Relaxed structures from a DFT study of the reaction Ga-N-H* + BCl3 → Ga-N-BCl2* + HCl (next cycle's ligand exchange; following N-H* + GaMe3 → N-GaMe2* + CH4 and then N-GaMe2* + NH3 → N-GaMe(NH2)* + CH4 and then N-GaMe(NH2)* + NH3 → N-Ga(NH2)2* + CH4; the grafted Ga is bonded to one N and one NH2 of the surface) on β-Si3N4(0001) with 6.0 NH2 and 6.0 NH per nm²

They can include metastable forms, forms that only their symmetry keeps from distorting, and reference structures, such as a clean host or a free molecule. Many lattices were held, and may come from another functional. Learned potentials proposed many of the starting structures, and made any amorphous part.

A slab (1 B, 3 Cl, 1 Ga, 48 H, 71 N and 45 Si atoms), relaxed in r2SCAN+rVV10 with the first 60 atoms held:
169
Lattice="13.1581 0 0 -6.5791 11.3953 0 0 0 25" pbc="T T F"
H 10.907 0.976 6
H 6.859 1.361 6
H 1.971 1.461 6
H 4.328 4.775 6
H 0.28 5.159 6
H 8.55 5.26 6
H -2.251 8.573 6
H 6.859 8.958 6
H 1.971 9.058 6
H 4.546 1.866 6.36
H -0.657 2.727 6.36
H 9.268 3.005 6.359
H -2.033 5.664 6.36
H 5.922 6.525 6.36
H 2.69 6.803 6.359
H 4.546 9.463 6.36
H -0.657 10.323 6.36
H -3.89 10.602 6.359
N 8.772 0 7.197
Si 10.487 0.212 7.197
Si 7.731 1.378 7.197
Si 1.52 2.207 7.197
N -0.203 2.392 7.197
N 4.609 2.426 7.197
N 8.752 2.779 7.197
N 2.193 3.798 7.197
Si 3.908 4.011 7.197
Si 1.152 5.177 7.197
Si 8.099 6.006 7.197
N -1.97 6.225 7.197
N 6.376 6.19 7.197
N 2.173 6.577 7.197
N -4.386 7.597 7.197
Si -2.672 7.809 7.197
Si 7.731 8.975 7.197
Si 1.52 9.804 7.197
N -0.203 9.989 7.197
N 4.609 10.023 7.197
N -4.406 10.375 7.197
N 4.386 0 8.649
N 10.985 1.02 8.649
N 1.97 1.372 8.649
N 6.782 1.406 8.649
Si 5.059 1.591 8.649
Si -1.152 2.42 8.649
Si 9.251 3.586 8.649
N -2.193 3.798 8.649
N 4.406 4.818 8.649
N 0.203 5.205 8.649
N 8.549 5.171 8.649
Si -1.52 5.39 8.649
Si 5.427 6.218 8.649
Si 2.672 7.384 8.649
N 4.386 7.597 8.649
N -2.173 8.617 8.649
N 1.97 8.969 8.649
N 6.782 9.003 8.649
Si 5.059 9.188 8.649
Si -1.152 10.017 8.649
Si -3.908 11.183 8.649
N 8.771 0 10.117
Si 10.491 0.204 10.097
Si 7.736 1.386 10.099
Si 1.507 2.209 10.099
N -0.217 2.393 10.092
N 4.616 2.412 10.094
N 8.76 2.79 10.096
N 2.196 3.799 10.123
Si 3.916 4.002 10.109
Si 1.162 5.188 10.102
Si 8.095 6.012 10.096
N -1.954 6.213 10.097
N 6.368 6.2 10.098
N 2.182 6.592 10.097
N -4.383 7.603 10.12
Si -2.662 7.795 10.1
Si 7.733 8.982 10.097
Si 1.506 9.807 10.096
N -0.219 9.983 10.094
N 4.617 10.014 10.103
N -4.411 10.387 10.096
N 10.977 1.012 11.543
N 1.95 1.372 11.548
N 6.786 1.397 11.544
Si 5.068 1.566 11.547
Si 9.261 3.612 11.541
N 8.589 5.201 11.538
Si -1.159 2.402 11.557
N -2.179 3.8 11.649
N 4.415 4.807 11.569
N 0.23 5.23 11.562
Si -1.489 5.386 11.558
Si 5.422 6.22 11.56
Si 2.672 7.404 11.554
N 4.383 7.606 11.634
N -2.165 8.591 11.557
N 1.962 8.982 11.553
N 6.781 8.983 11.555
Si 5.056 9.204 11.583
Si -1.167 9.999 11.553
Si -3.93 11.192 11.56
N -2.209 11.376 11.642
N -0.145 2.42 12.935
N 4.551 2.403 12.933
N 8.7 2.767 12.912
N 6.426 6.215 12.943
N -1.995 6.251 12.948
N -0.159 10.021 12.934
Si 10.483 0.219 13.013
Si 7.716 1.381 13.009
Si 1.551 2.219 13.007
Si 3.922 3.984 13.018
Si 1.169 5.17 13.023
Si 8.11 6 13.001
N 2.184 6.547 12.953
Si -2.67 7.818 13.02
Si 7.727 8.925 12.986
Si 1.541 9.842 12.99
N 4.585 10.05 12.993
N -4.447 10.318 12.95
N 8.773 0.028 13.134
N 2.207 3.806 13.135
N -4.376 7.58 13.152
H 4.075 1.771 13.583
H -0.476 3.104 13.616
H -3.687 10.275 13.634
H -0.496 10.707 13.611
H -2.336 5.609 13.658
H 5.944 5.719 13.708
H 2.874 6.648 13.701
H 9.083 3.163 13.761
N 6.748 1.307 14.431
N 2.166 1.413 14.401
N 4.594 4.674 14.446
N 0.181 5.086 14.438
N -2.269 8.729 14.425
N 10.964 1.024 14.471
H 11.95 1.266 14.499
H 6.02 2 14.544
N 8.574 5.165 14.456
H 1.694 8.097 14.534
N 6.764 8.948 14.503
N 2.04 9.05 14.467
H 1.821 0.483 14.593
H -0.45 5.853 14.624
H -1.302 8.969 14.586
Ga 4.696 9.062 14.605
H 10.436 1.852 14.714
H 7.929 4.449 14.77
H 4.263 5.591 14.778
H 7.036 9.777 15.048
H 7.045 8.159 15.083
H 2.112 1.97 15.246
H 4.622 4.021 15.22
H 8.757 5.795 15.228
H 7.235 1.116 15.297
H 0.666 4.797 15.277
N 4.234 7.354 15.274
H -2.744 8.474 15.281
H 1.671 9.582 15.251
H 4.327 11.173 15.834
H 5.001 7.08 15.89
H 3.458 7.506 15.914
N 4.493 10.225 16.236
H 3.623 9.926 16.672
Cl -6.195 11.385 16.708
B 5.554 10.309 17.35
Cl 6.236 8.607 17.756
Cl 4.825 11.072 18.859

A slab (1 B, 3 Cl, 1 Ga, 48 H, 71 N and 45 Si atoms), relaxed in r2SCAN+rVV10 with the first 60 atoms held:
169
Lattice="13.1581 0 0 -6.5791 11.3953 0 0 0 25" pbc="T T F"
H 10.907 0.976 6
H 6.859 1.361 6
H 1.971 1.461 6
H 4.328 4.775 6
H 0.28 5.159 6
H 8.55 5.26 6
H -2.251 8.573 6
H 6.859 8.958 6
H 1.971 9.058 6
H 4.546 1.866 6.36
H -0.657 2.727 6.36
H 9.268 3.005 6.359
H -2.033 5.664 6.36
H 5.922 6.525 6.36
H 2.69 6.803 6.359
H 4.546 9.463 6.36
H -0.657 10.323 6.36
H -3.89 10.602 6.359
N 8.772 0 7.197
Si 10.487 0.212 7.197
Si 7.731 1.378 7.197
Si 1.52 2.207 7.197
N -0.203 2.392 7.197
N 4.609 2.426 7.197
N 8.752 2.779 7.197
N 2.193 3.798 7.197
Si 3.908 4.011 7.197
Si 1.152 5.177 7.197
Si 8.099 6.006 7.197
N -1.97 6.225 7.197
N 6.376 6.19 7.197
N 2.173 6.577 7.197
N -4.386 7.597 7.197
Si -2.672 7.809 7.197
Si 7.731 8.975 7.197
Si 1.52 9.804 7.197
N -0.203 9.989 7.197
N 4.609 10.023 7.197
N -4.406 10.375 7.197
N 4.386 0 8.649
N 10.985 1.02 8.649
N 1.97 1.372 8.649
N 6.782 1.406 8.649
Si 5.059 1.591 8.649
Si -1.152 2.42 8.649
Si 9.251 3.586 8.649
N -2.193 3.798 8.649
N 4.406 4.818 8.649
N 0.203 5.205 8.649
N 8.549 5.171 8.649
Si -1.52 5.39 8.649
Si 5.427 6.218 8.649
Si 2.672 7.384 8.649
N 4.386 7.597 8.649
N -2.173 8.617 8.649
N 1.97 8.969 8.649
N 6.782 9.003 8.649
Si 5.059 9.188 8.649
Si -1.152 10.017 8.649
Si -3.908 11.183 8.649
N 8.776 0.001 10.13
Si 10.495 0.203 10.093
Si 7.737 1.39 10.102
Si 1.513 2.211 10.095
N -0.214 2.4 10.087
N 4.621 2.408 10.09
N 8.766 2.793 10.105
N 2.197 3.801 10.116
Si 3.92 3.996 10.11
Si 1.163 5.188 10.098
Si 8.089 6.008 10.106
N -1.96 6.217 10.093
N 6.364 6.192 10.094
N 2.178 6.593 10.092
N 8.769 7.599 10.13
Si -2.669 7.8 10.104
Si 7.728 8.983 10.108
Si 1.502 9.807 10.096
N -0.221 9.981 10.094
N 4.618 10.015 10.103
N -4.41 10.384 10.093
N 1.941 1.37 11.538
Si 5.073 1.549 11.537
Si -1.154 2.433 11.538
Si 5.409 6.211 11.546
Si 2.671 7.408 11.544
N 10.989 1.023 11.551
N 6.797 1.387 11.551
Si 9.255 3.616 11.561
N -2.179 3.818 11.636
N 4.426 4.791 11.569
N 0.229 5.234 11.558
N 8.546 5.196 11.572
Si -1.492 5.406 11.556
N 4.38 7.602 11.619
N -2.173 8.587 11.564
N 1.951 8.982 11.55
N 6.782 9.006 11.566
Si 5.062 9.195 11.58
Si -1.173 9.993 11.554
Si -3.933 11.19 11.558
N -2.211 11.367 11.623
N 4.535 2.37 12.905
N -0.147 2.456 12.944
N 8.769 2.732 12.94
N -2.023 6.263 12.94
N 6.408 6.256 12.917
N 2.208 6.531 12.936
N -0.16 10.034 12.931
N -4.465 10.34 12.945
Si 10.469 0.173 12.961
Si 7.719 1.389 13.027
Si 1.577 2.214 13.006
Si 3.954 3.961 13.027
Si 1.191 5.164 13.004
Si 8.081 6.027 13.031
Si -2.694 7.839 13.042
Si 7.697 8.963 13.034
Si 1.529 9.823 13
N 4.558 10.029 12.981
N 2.222 3.804 13.106
N 8.778 0.017 13.195
N 8.758 7.605 13.194
H -0.384 3.268 13.529
H 4.093 1.736 13.575
H 2.947 6.568 13.64
H -0.512 10.702 13.617
H -2.292 5.619 13.678
H -3.796 10.438 13.706
H 8.85 3.323 13.769
H 5.891 6.442 13.771
H 11.99 1.622 13.968
N 11.167 1.088 14.378
N 2.21 1.429 14.392
N 6.74 1.351 14.434
N 0.184 5.081 14.407
H 1.692 7.984 14.405
N -2.249 8.712 14.444
N 2.049 8.935 14.395
H 6.036 2.07 14.541
N 4.617 4.54 14.498
N 8.452 5.141 14.482
N 6.705 9.038 14.526
H -0.431 5.86 14.6
H -1.29 8.957 14.63
Ga 4.544 9.067 14.636
H 1.68 0.649 14.782
H 10.527 1.769 14.782
H 7.647 4.639 14.849
H 4.475 5.524 14.764
H 6.865 9.943 15.027
H 11.625 0.544 15.15
H 2.276 2.087 15.163
H 8.859 5.69 15.23
N 4.386 7.261 15.187
H 7.043 8.336 15.184
H 7.198 1.135 15.31
H 4.307 3.959 15.273
H 0.647 4.766 15.251
H -2.803 8.617 15.282
H 1.857 9.388 15.281
H 3.531 7.238 15.742
H 5.107 7.136 15.899
H 3.353 10.861 16.006
N 4.02 10.112 16.147
Cl 0.231 0.22 16.386
B 4.526 10.058 17.433
Cl 5.625 8.741 17.955
Cl 3.941 11.148 18.71

A slab (1 B, 3 Cl, 1 Ga, 48 H, 71 N and 45 Si atoms), relaxed in r2SCAN+rVV10 with the first 60 atoms held:
169
Lattice="13.1581 0 0 -6.5791 11.3953 0 0 0 25" pbc="T T F"
H 10.907 0.976 6
H 6.859 1.361 6
H 1.971 1.461 6
H 4.328 4.775 6
H 0.28 5.159 6
H 8.55 5.26 6
H -2.251 8.573 6
H 6.859 8.958 6
H 1.971 9.058 6
H 4.546 1.866 6.36
H -0.657 2.727 6.36
H 9.268 3.005 6.359
H -2.033 5.664 6.36
H 5.922 6.525 6.36
H 2.69 6.803 6.359
H 4.546 9.463 6.36
H -0.657 10.323 6.36
H -3.89 10.602 6.359
N 8.772 0 7.197
Si 10.487 0.212 7.197
Si 7.731 1.378 7.197
Si 1.52 2.207 7.197
N -0.203 2.392 7.197
N 4.609 2.426 7.197
N 8.752 2.779 7.197
N 2.193 3.798 7.197
Si 3.908 4.011 7.197
Si 1.152 5.177 7.197
Si 8.099 6.006 7.197
N -1.97 6.225 7.197
N 6.376 6.19 7.197
N 2.173 6.577 7.197
N -4.386 7.597 7.197
Si -2.672 7.809 7.197
Si 7.731 8.975 7.197
Si 1.52 9.804 7.197
N -0.203 9.989 7.197
N 4.609 10.023 7.197
N -4.406 10.375 7.197
N 4.386 0 8.649
N 10.985 1.02 8.649
N 1.97 1.372 8.649
N 6.782 1.406 8.649
Si 5.059 1.591 8.649
Si -1.152 2.42 8.649
Si 9.251 3.586 8.649
N -2.193 3.798 8.649
N 4.406 4.818 8.649
N 0.203 5.205 8.649
N 8.549 5.171 8.649
Si -1.52 5.39 8.649
Si 5.427 6.218 8.649
Si 2.672 7.384 8.649
N 4.386 7.597 8.649
N -2.173 8.617 8.649
N 1.97 8.969 8.649
N 6.782 9.003 8.649
Si 5.059 9.188 8.649
Si -1.152 10.017 8.649
Si -3.908 11.183 8.649
Si 10.503 0.192 10.104
Si 7.745 1.39 10.095
Si 1.503 2.209 10.099
N -0.221 2.395 10.094
N 4.618 2.417 10.086
N 8.764 2.791 10.092
N 2.192 3.8 10.126
Si 3.912 4 10.099
Si 1.157 5.187 10.101
Si 8.086 6.014 10.099
N -1.965 6.211 10.093
N 6.357 6.193 10.101
N 2.183 6.589 10.096
N 8.766 7.605 10.123
Si -2.671 7.797 10.101
Si 7.726 8.992 10.117
Si 1.509 9.808 10.089
N -0.213 9.983 10.091
N 4.619 9.998 10.119
N -4.405 10.391 10.088
N 2.199 11.393 10.125
N 1.951 1.379 11.55
N 6.801 1.42 11.541
Si 5.084 1.572 11.529
Si 9.243 3.614 11.546
N 8.54 5.186 11.546
N 1.953 8.971 11.548
Si -1.168 9.993 11.545
Si -3.899 11.208 11.534
N 10.997 0.996 11.558
Si -1.166 2.409 11.556
N 4.404 4.799 11.56
N 0.215 5.225 11.557
Si -1.508 5.39 11.557
Si 5.42 6.204 11.567
Si 2.674 7.396 11.55
N -2.159 8.588 11.553
N 6.799 9.032 11.593
Si 5.075 9.201 11.621
N -2.18 11.388 11.606
N -2.195 3.8 11.65
N 4.387 7.596 11.676
N -0.158 2.437 12.94
N 4.547 2.41 12.902
N 8.725 2.752 12.927
N 6.426 6.192 12.945
N -2.006 6.254 12.943
N 2.172 6.534 12.95
N -0.169 10.013 12.939
N -4.356 10.345 12.914
Si 10.483 0.22 13.025
Si 7.708 1.384 13.016
Si 1.537 2.201 13.019
Si 3.896 3.974 12.995
Si 1.141 5.159 13.02
Si 8.122 6.012 13.015
Si -2.68 7.825 13.026
Si 1.518 9.858 12.954
N 4.524 10.02 13.025
N -4.382 7.594 13.14
Si 7.777 8.997 13.05
N 8.767 0.022 13.155
N 2.19 3.798 13.168
H 4.143 1.779 13.595
H -0.453 3.175 13.584
H -2.426 5.624 13.628
H 2.938 6.45 13.615
H -3.61 10.319 13.609
H -0.507 10.704 13.612
H 9.431 2.811 13.652
H 6.019 6.678 13.746
N 6.706 1.289 14.404
N 2.105 1.382 14.424
N 0.147 5.091 14.428
N 8.681 5.199 14.435
H 1.714 8.024 14.438
N -2.274 8.727 14.43
N 2.027 8.996 14.433
N 10.94 1.063 14.463
H 11.785 1.617 14.457
N 4.394 4.742 14.46
H -0.538 5.825 14.55
H 1.836 0.418 14.566
H 6.018 2.009 14.565
H 8.294 4.287 14.639
H 5.394 4.778 14.625
Ga 4.041 9.047 14.592
N 7.058 9.195 14.588
H -1.316 8.933 14.663
H 6.552 10.068 14.679
H 4.44 6.576 14.852
H 6.515 8.431 14.994
H 10.225 1.424 15.081
N 4.772 7.463 15.235
H -2.847 8.567 15.248
H 7.16 0.99 15.257
H 2.038 1.91 15.284
H 3.921 4.375 15.278
H 0.641 4.907 15.292
H 8.673 5.783 15.264
H 1.662 9.474 15.263
H 4.56 11.104 15.877
H 4.533 7.421 16.225
N 4.381 10.15 16.231
H 5.267 9.804 16.602
Cl 1.947 11.317 16.901
B 3.383 10.197 17.412
Cl 2.704 8.49 17.743
Cl 4.211 10.881 18.898

A slab (1 B, 3 Cl, 1 Ga, 48 H, 71 N and 45 Si atoms), relaxed in r2SCAN+rVV10 with the first 60 atoms held:
169
Lattice="13.1581 0 0 -6.5791 11.3953 0 0 0 25" pbc="T T F"
H 10.907 0.976 6
H 6.859 1.361 6
H 1.971 1.461 6
H 4.328 4.775 6
H 0.28 5.159 6
H 8.55 5.26 6
H -2.251 8.573 6
H 6.859 8.958 6
H 1.971 9.058 6
H 4.546 1.866 6.36
H -0.657 2.727 6.36
H 9.268 3.005 6.359
H -2.033 5.664 6.36
H 5.922 6.525 6.36
H 2.69 6.803 6.359
H 4.546 9.463 6.36
H -0.657 10.323 6.36
H -3.89 10.602 6.359
N 8.772 0 7.197
Si 10.487 0.212 7.197
Si 7.731 1.378 7.197
Si 1.52 2.207 7.197
N -0.203 2.392 7.197
N 4.609 2.426 7.197
N 8.752 2.779 7.197
N 2.193 3.798 7.197
Si 3.908 4.011 7.197
Si 1.152 5.177 7.197
Si 8.099 6.006 7.197
N -1.97 6.225 7.197
N 6.376 6.19 7.197
N 2.173 6.577 7.197
N -4.386 7.597 7.197
Si -2.672 7.809 7.197
Si 7.731 8.975 7.197
Si 1.52 9.804 7.197
N -0.203 9.989 7.197
N 4.609 10.023 7.197
N -4.406 10.375 7.197
N 4.386 0 8.649
N 10.985 1.02 8.649
N 1.97 1.372 8.649
N 6.782 1.406 8.649
Si 5.059 1.591 8.649
Si -1.152 2.42 8.649
Si 9.251 3.586 8.649
N -2.193 3.798 8.649
N 4.406 4.818 8.649
N 0.203 5.205 8.649
N 8.549 5.171 8.649
Si -1.52 5.39 8.649
Si 5.427 6.218 8.649
Si 2.672 7.384 8.649
N 4.386 7.597 8.649
N -2.173 8.617 8.649
N 1.97 8.969 8.649
N 6.782 9.003 8.649
Si 5.059 9.188 8.649
Si -1.152 10.017 8.649
Si -3.908 11.183 8.649
N 8.771 0 10.118
Si 10.491 0.204 10.098
Si 7.735 1.386 10.099
Si 1.507 2.209 10.099
N -0.217 2.394 10.092
N 4.615 2.411 10.094
N 8.761 2.789 10.096
N 2.196 3.799 10.124
Si 3.917 4.002 10.109
Si 1.162 5.188 10.102
Si 8.095 6.012 10.096
N -1.953 6.213 10.097
N 6.368 6.199 10.098
N 2.181 6.592 10.098
N -4.382 7.603 10.119
Si -2.661 7.796 10.1
Si 7.733 8.981 10.096
Si 1.506 9.808 10.097
N -0.219 9.984 10.094
N 4.616 10.014 10.102
N -4.412 10.387 10.096
N 10.979 1.012 11.545
N 1.949 1.372 11.549
N 6.786 1.397 11.545
Si 5.067 1.565 11.547
Si 9.262 3.612 11.541
N 8.59 5.201 11.537
Si -1.159 2.404 11.556
N -2.178 3.802 11.649
N 4.415 4.806 11.569
N 0.231 5.23 11.562
Si -1.488 5.388 11.558
Si 5.422 6.219 11.559
Si 2.671 7.405 11.555
N 4.383 7.605 11.634
N -2.164 8.591 11.557
N 1.962 8.983 11.555
N 6.781 8.98 11.552
Si 5.055 9.203 11.582
Si -1.167 10 11.553
Si -3.932 11.191 11.56
N -2.211 11.376 11.643
N -0.146 2.425 12.934
N 4.549 2.402 12.933
N 8.702 2.768 12.912
N 6.427 6.213 12.942
N -1.99 6.255 12.95
N -0.158 10.024 12.933
N -4.453 10.317 12.95
Si 10.486 0.218 13.015
Si 7.717 1.383 13.009
Si 1.55 2.22 13.007
Si 3.923 3.984 13.019
Si 1.17 5.171 13.023
Si 8.112 5.998 13
N 2.183 6.548 12.954
Si -2.67 7.82 13.021
Si 7.727 8.92 12.983
Si 1.541 9.845 12.991
N 4.586 10.048 12.992
N 8.775 0.03 13.137
N 2.207 3.806 13.136
N -4.374 7.578 13.148
H 4.075 1.77 13.584
H -0.472 3.118 13.609
H -3.692 10.276 13.632
H -0.497 10.709 13.61
H -2.33 5.613 13.662
H 5.946 5.72 13.708
H 2.874 6.649 13.701
H 9.082 3.167 13.761
N 6.748 1.311 14.431
N 2.156 1.411 14.403
N 4.596 4.674 14.446
N 0.182 5.085 14.438
N -2.276 8.738 14.422
N 10.979 1.019 14.473
H 11.959 1.288 14.47
H 6.022 2.006 14.541
N 8.572 5.164 14.456
H 1.686 8.105 14.543
N 6.762 8.922 14.498
N 2.037 9.056 14.47
H 1.804 0.484 14.592
H -0.449 5.853 14.625
H -1.313 8.987 14.595
Ga 4.701 9.058 14.602
H 10.437 1.834 14.731
H 7.921 4.452 14.77
H 4.27 5.596 14.772
H 7.03 8.11 15.052
H 7.051 9.729 15.067
H 2.101 1.967 15.248
H 4.609 4.026 15.225
H 8.759 5.792 15.229
H 7.236 1.124 15.297
H 0.669 4.797 15.277
N 4.221 7.353 15.266
H -2.78 8.536 15.275
H 1.675 9.594 15.255
H 4.401 11.173 15.84
H 4.968 7.088 15.909
H 3.424 7.506 15.88
N 4.538 10.218 16.238
H 3.655 9.95 16.668
Cl -6.095 11.265 16.744
B 5.593 10.253 17.361
Cl 6.193 8.523 17.77
Cl 4.882 11.046 18.864

A slab (1 B, 3 Cl, 1 Ga, 48 H, 71 N and 45 Si atoms), relaxed in r2SCAN+rVV10 with the first 60 atoms held:
169
Lattice="13.1581 0 0 -6.5791 11.3953 0 0 0 25" pbc="T T F"
H 10.907 0.976 6
H 6.859 1.361 6
H 1.971 1.461 6
H 4.328 4.775 6
H 0.28 5.159 6
H 8.55 5.26 6
H -2.251 8.573 6
H 6.859 8.958 6
H 1.971 9.058 6
H 4.546 1.866 6.36
H -0.657 2.727 6.36
H 9.268 3.005 6.359
H -2.033 5.664 6.36
H 5.922 6.525 6.36
H 2.69 6.803 6.359
H 4.546 9.463 6.36
H -0.657 10.323 6.36
H -3.89 10.602 6.359
N 8.772 0 7.197
Si 10.487 0.212 7.197
Si 7.731 1.378 7.197
Si 1.52 2.207 7.197
N -0.203 2.392 7.197
N 4.609 2.426 7.197
N 8.752 2.779 7.197
N 2.193 3.798 7.197
Si 3.908 4.011 7.197
Si 1.152 5.177 7.197
Si 8.099 6.006 7.197
N -1.97 6.225 7.197
N 6.376 6.19 7.197
N 2.173 6.577 7.197
N -4.386 7.597 7.197
Si -2.672 7.809 7.197
Si 7.731 8.975 7.197
Si 1.52 9.804 7.197
N -0.203 9.989 7.197
N 4.609 10.023 7.197
N -4.406 10.375 7.197
N 4.386 0 8.649
N 10.985 1.02 8.649
N 1.97 1.372 8.649
N 6.782 1.406 8.649
Si 5.059 1.591 8.649
Si -1.152 2.42 8.649
Si 9.251 3.586 8.649
N -2.193 3.798 8.649
N 4.406 4.818 8.649
N 0.203 5.205 8.649
N 8.549 5.171 8.649
Si -1.52 5.39 8.649
Si 5.427 6.218 8.649
Si 2.672 7.384 8.649
N 4.386 7.597 8.649
N -2.173 8.617 8.649
N 1.97 8.969 8.649
N 6.782 9.003 8.649
Si 5.059 9.188 8.649
Si -1.152 10.017 8.649
Si -3.908 11.183 8.649
Si 10.492 0.201 10.097
Si 7.742 1.385 10.096
Si 1.504 2.21 10.096
N -0.221 2.394 10.094
N 4.618 2.413 10.089
N 8.756 2.795 10.097
N 2.192 3.799 10.122
Si 3.913 3.999 10.103
Si 1.159 5.19 10.1
Si 8.086 6.012 10.102
N -1.965 6.211 10.095
N 6.359 6.194 10.102
N 2.184 6.591 10.096
N -4.387 7.602 10.129
Si -2.665 7.798 10.103
Si 7.733 8.986 10.103
Si 1.51 9.803 10.098
N -0.215 9.973 10.094
N 4.62 10.011 10.106
N -4.4 10.384 10.09
N 2.194 11.391 10.116
N 10.965 1.018 11.54
N 1.958 1.369 11.538
N 6.799 1.396 11.542
Si 5.084 1.567 11.534
Si 9.241 3.616 11.55
Si -3.897 11.201 11.538
Si -1.169 2.405 11.555
N 4.406 4.8 11.563
N 0.214 5.227 11.552
N 8.542 5.198 11.559
Si -1.505 5.387 11.556
Si 5.415 6.207 11.568
Si 2.677 7.4 11.555
N -2.163 8.588 11.563
N 1.971 8.976 11.555
N 6.796 9.013 11.572
Si 5.066 9.211 11.592
Si -1.15 9.988 11.56
N -2.179 11.377 11.628
N -2.195 3.802 11.654
N 4.391 7.605 11.66
N -0.153 2.403 12.931
N 4.567 2.414 12.908
N 8.69 2.764 12.922
N -2.016 6.248 12.945
N 2.179 6.524 12.942
N -0.139 9.998 12.946
N -4.377 10.334 12.927
Si 10.482 0.23 13.014
Si 7.712 1.371 13.013
Si 1.544 2.199 13.001
Si 3.896 3.974 13.003
Si 1.147 5.153 13.01
Si 8.091 6.01 13.026
N 6.404 6.203 12.957
Si -2.679 7.819 13.029
Si 7.764 8.978 12.996
Si 1.566 9.824 13.005
N 4.602 10.073 12.991
N 8.773 0.022 13.147
N 2.187 3.789 13.131
N 8.768 7.595 13.18
H 4.142 1.789 13.596
H -0.477 3.086 13.617
H -2.381 5.606 13.645
H 2.964 6.413 13.583
H -3.615 10.287 13.607
H -0.479 10.687 13.619
H 9.165 3.088 13.754
H 5.935 6.618 13.785
N 6.732 1.291 14.428
N 2.171 1.407 14.396
N 0.153 5.071 14.419
N -2.261 8.727 14.431
N 2.136 9.009 14.449
N 10.941 1.033 14.479
H 11.918 1.299 14.543
N 4.286 4.732 14.486
N 8.613 5.186 14.467
H 1.852 8.033 14.492
N 6.864 9.168 14.526
H 1.873 0.46 14.578
H 6.027 2 14.573
H -0.485 5.835 14.593
H -1.289 8.949 14.593
Ga 4.778 9.143 14.624
H 5.222 5.018 14.723
H 10.378 1.817 14.776
H 8.029 4.41 14.756
H 7.111 10.068 14.947
H 2.085 1.95 15.247
H 4 6.817 15.183
N 4.841 7.376 15.206
H 7.144 8.468 15.211
H 7.205 1.044 15.287
H 3.797 4.358 15.288
H 0.63 4.791 15.266
H 8.731 5.814 15.254
H -2.745 8.489 15.286
H 1.792 9.487 15.277
H 4.26 11.18 15.873
H 5.153 7.4 16.176
N 4.496 10.248 16.27
H 3.658 9.87 16.707
Cl 0.293 0.209 16.754
B 5.543 10.433 17.39
Cl 6.354 8.8 17.83
Cl 4.723 11.156 18.872
